{"compound": "GaI2", "space_group": "C2", "system": "(100) surface, 8.2 Å film", "method": "r2SCAN meta-GGA", "electron affinity χ [eV]": 3.6}